DFT results

Formula & Space group & System & Theory & Remark & Isotropic ⁹¹Zr hyperfine coupling a [MHz] \\
\hline
baddeleyite (ZrO2) & - & pair made of Si replacing Zr and Ca replacing Zr (SiZr–CaZr), charge -1, spin 1/2, about C1 symmetry, nucleus: Zr with 7 O at 2.07 to 2.26 Å, 2.26 Å from the atom with the most spin & r2SCAN on HSE06 geometries & this charge is never the stable one; the isotropic part is numerically unsure by about 3 MHz; the isotropic part lacks core polarization; in a test radical the isotropic part was over 25% off the all-electron value & 10.5 \\
HfZrO4 & Pc, monoclinic & pair made of Ta replacing Hf and La replacing Hf (TaHf–LaHf), polar orthorhombic phase, Hf and Zr in alternate (001) planes, charge +1, spin 1/2, about C1 symmetry, nucleus: Zr with 7 O at 2.01 to 2.33 Å, 2.1 Å from the atom with the most spin & r2SCAN on HSE06 geometries & a lower, rearranged state exists; the isotropic part is numerically unsure by about 3 MHz; the isotropic part lacks core polarization; in a test radical the isotropic part was over 25% off the all-electron value & 11.9 \\